With TASK, we obtain for Si on C's site near the interface of SiO2 on the polar faces of 4H-SiC (model 3) (3.0 Å into the 4H-SiC from interface 2, the C face, (000-1), of 4H-SiC against SiO2, at a site bonded to 4 Si) (remark: one site in one model; shallow levels aren't counted) a favored charge state with the Fermi energy at the 4H-SiC VBM of 1 e and an equilibrium defect charge with E_F aligned to the bottom of the conduction band of 4H-SiC of 0.00 e.

With r²SCAN, we obtain for interstitial C near the interface of Al2O3 on 4H-SiC(0001) (4.4 Å into the amorphous Al2O3 from interface 2, the C face, (000-1), of 4H-SiC against Al2O3, bonded to 1 Al + 2 O at charge +2, bonded to 3 Al + 1 O at charge -2) (remark: one site in one model; shallow levels aren't counted; includes a wider rearrangement of the stack; the defect moves or rebonds away from this site) a favored charge state with the Fermi energy at the 4H-SiC VBM of 2 e and an equilibrium defect charge with E_F aligned to the bottom of the conduction band of 4H-SiC of -2 e.